{"compound": "lithium nickel silicide LiNi2Si", "space_group": "Fm-3m, #225", "system": "(1 1 0)-oriented surface, 7.7 Å thick", "method": "r2SCAN+rVV10", "WF [eV]": 4.07}
{"compound": "La2ZnPtO6", "space_group": "R-3", "method": "SevenNet-0 (machine-learned potential)", "bulk elastic modulus [GPa]": 145}
{"compound": "Zr-Co-Bi compound Zr3CoBi", "space_group": "P21/m, #11", "system": "(1 0 0)-oriented surface, 13.5 Å thick", "method": "optB86b-vdW", "DOS within ~0.2 eV of E_F [states/eV per atom]": 0.971}
{"compound": "V3Rh2Pt", "space_group": "P4/mmm", "method": "PET-MAD-S 1.6 (machine-learned potential)", "bulk elastic modulus [GPa]": 221}
{"compound": "HfZr3V3N7", "space_group": "R3m", "method": "SG4", "DOS within ~0.4 eV of E_F [states/eV per atom]": 0.562}
{"compound": "bismuth gallium oxide BiGaO3", "space_group": "Pcca, #54", "method": "DFT (r2SCAN)", "atomic volume [Å³ per atom]": 13.9}
{"compound": "Ca-Mg-Rh compound CaMg2Rh", "space_group": "Pnma, #62", "system": "(0 1 0)-oriented surface, 7.8 Å thick", "method": "optPBE-vdW", "WF [eV]": 3.37}
{"compound": "cesium sodium thallium antimonide CsNaTlSb", "space_group": "R3m, #160", "method": "DFT (PBEsol)", "hole effective mass m_h* harmonically averaged over directions [m_e]": 0.403}